Simulation summary

When the Pb adatom on single-layer 1T-SnS2 is calculated with HSE06+D3(BJ)//r2SCAN+rVV10 (remark: the same calculation in r2SCAN+rVV10 missed its lab check on metal adatoms), the atomic adsorption energy with respect to the isolated atom (negative means binding) is -2.528 eV.
We ran PBEsol on a single Zn adatom on monolayer 1T-ZrS2 (remark: the same calculation in r2SCAN+rVV10 missed its lab check on metal adatoms) and found that its atomic adsorption energy with respect to the isolated atom (negative means binding) is -0.708 eV.
We ran RPBE on Ni/TaC(100) (single adatom, bare surface) (remark: the same calculation in r2SCAN+rVV10 missed its lab check on metal adatoms) and found that its atomic adsorption energy with respect to the isolated atom (negative means binding) is -3.014 eV.
When an isolated Ir adatom on strained Au(111) (in-plane ε_xx = ε_yy = −3%) is calculated with r2SCAN+rVV10 (remark: this method missed its lab check on metal adatoms; functionals disagree on its spin), the atomic adsorption energy with respect to the isolated atom (negative means binding) is -3.575 eV.